Computed values

When Ni4TiO6 [Fddd] is calculated with r2SCAN+U, the volume per atom is 10 Å3/atom.
When AlBeF5 [P4/n, no. 85] is calculated with hybrid DFT (HSE06), the calculated minimum direct band gap is 10.86 eV.
We ran DFT (r2SCAN) on Zr5LaN8 [P2_1/m, no. 11] and found that its heat of formation is -1.6 eV atom⁻¹.
We ran hybrid DFT (HSE06) on Zn23Sr11Tl2O36 [P1, no. 1] and found that its volume per atom is 13 Å3/atom.